Computed values

Ag7Sn (Fm-3m)
functional: GFN1-xTB (tight binding)
min. optical phonon freq. at Γ (imag. as negative): 71.19 cm^-1

BaMn2Bi2 (I4/mmm)
functional: r2SCAN
min. optical phonon freq. at Γ (imag. as negative): 57.44 cm^-1